Simulation summary

B2NAs in Amm2 was studied in PBE+D3(BJ), where its formation enthalpy equals 0.1 eV per atom.
Within revPBE, HfSi3C4 in P3m1 (remark: doubtful: it includes the strain energy of another functional's geometry) is found to have a formation enthalpy of -0.2 eV per atom.
Within PBE, Mn2P (manganese phosphide) in P-62m (ferromagnetic) is found to have a formation enthalpy of -0.5 eV per atom.
Ba4P2FCl in C2/m was studied in PBEsol, where its formation enthalpy equals -1.8 eV per atom.
Cu3Mg2CdP4 in P-42m was studied in PET-OMat-S (machine-learned potential), where its formation enthalpy equals -0.1 eV per atom.
intermetallic V6Mn7Ga13 in R-3m was studied in PBE, where its formation enthalpy equals -0.1 eV per atom.
Within r2SCAN, Sb6C5Se5 in Cm (remark: doubtful: it includes the strain energy of another functional's geometry) is found to have a formation enthalpy of 0.7 eV per atom.
Within LDA, CuGaO2 in Pna21 is found to have a formation enthalpy of -1.4 eV per atom.
Within optB88-vdW, WTiS2Te2 in P-6m2 is found to have a formation enthalpy of -0.7 eV per atom.
Pb3CdSn2Se6 in Cmmm was studied in r2SCAN, where its formation enthalpy equals -0.6 eV per atom.
ordered HgSnSTe0.5Se0.5 in Pmm2 was studied in PBE, where its formation enthalpy equals -0.2 eV per atom.
SnSi2O6 in C222 was studied in PBEsol, where its formation enthalpy equals -2.3 eV per atom.
Within r2SCAN, Na3TaSe4 in I-43m is found to have a formation enthalpy of -1.2 eV per atom.
ordered Mo0.5W0.5Te2 in P-6m2 was studied in rev-vdW-DF2, where its formation enthalpy equals -0.2 eV per atom.
Sc2ZnSi in P4/mmm was studied in PBEsol, where its formation enthalpy equals -0.5 eV per atom.
Within PET-OMat-S (machine-learned potential), PbSi5C3Ge3 in P3m1 is found to have a formation enthalpy of 0.5 eV per atom.